SbSe$_2$ [C2/m, #12], 2D slab, layer count 2 by HSE06+D3 => average electron effective mass 0.38 m_0
SrAgCrTe$_3$ [P2$_1$/m, #11], (010) face, slab thickness = 4.2 Å by r2SCAN+rVV10 => magnetic moment 0.50 μB/atom
Hf2ZrNi4Ge2Si2 [Imm2] by HSE06 => density of states within about 0.4 eV of the Fermi energy 0.266 states/eV per atom, mixing energy relative to Zr$_3$Ni$_4$Ge$_2$Si$_2$ and Hf$_3$Ni$_4$Ge$_2$Si$_2$ in the Immm structure 6.266 meV/atom
Sc$_8$C$_3$NS$_3$ [R$\bar{3}$m, #166], neutral carbon-on-sulfur antisite defect (C$_\text{S}$), 30-atom host supercell by LDA (remark: doubtful: the average over energy may be far from the value at the Fermi level itself, and can even change the other way) => density of states within about 0.4 eV of the Fermi energy 0.302 states/eV per atom
Ga$_5$Al$_2$As$_5$Sb$_2$ [P1, #1], neutral arsenic interstitial (As$_\text{i}$), supercell size: 28 atoms, reference: pure elements by HSE06 (remark: doubtful: it includes the strain energy of another functional's geometry) => E$_f$ 3.19 eV
Co2PtNi2 [R-3m] by EAM (force field) => lowest optical phonon frequency at Γ (imaginary shown as negative) 57.95 cm⁻¹
TiMoCu [P4/nmm], Ta substituting for Ti, 1 in 8 by r2SCAN => lattice parameter a 3.144 Å, unit-cell parameter c 8.839 Å, mean dopant–neighbour distance over the 9 closest atoms 2.701 Å, change in average atomic volume 0.628 %
ordered V$_3$Sn$_{0.5}$Ge$_{0.5}$ [Pm$\bar{3}$, #200], substitutional antimony impurity at the tin site (Sb$_\text{Sn}$), 1 out of 4 by WC => density of states within about 0.4 eV of the Fermi energy 1.308 states/eV per atom
Sc$_4$Pt$_2$AgZn [R$\bar{3}$m, #166], (11$\bar{2}$0) face, slab thickness = 7.0 Å by AM05 => electron work function 3.10 eV
PtPdZn$_4$ [C2/m, #12], (100) face, slab thickness = 4.1 Å by HSE06 (remark: doubtful) => electron work function 3.37 eV
RuRhNiAl$_3$ [P4mm, #99], substitutional cadmium impurity at the aluminum site (Cd$_\text{Al}$) (next to 6 Al, 4 Ni and 4 Ru), 1 out of 12 by vdW-DF3-opt2 (remark: doubtful: it includes the strain energy of another functional's geometry) => substitution energy 2.26 eV
W$_4$PtCuAl$_{10}$ [I4/mmm, #139], substitutional iron impurity at the aluminum site (Fe$_\text{Al}$) (next to 8 Al and 4 W), 5% Fe substitution by PBEsol+DMFT => largest paramagnetic-state d-shell local moment at long times 2.553 μ_B, maximum equal-time d-shell moment 2.750 μ_B